First-principles data

Mn3FeN3 (space group P63/mmc)
functional: r2SCAN
resistivity times mean free path along worst axis: 40.7 ×10⁻¹⁶ Ω m²

lanthanum yttrium silicide (LaYSi3) (space group Cmcm)
functional: r2SCAN
resistivity times mean free path along worst axis: 38.2 ×10⁻¹⁶ Ω m²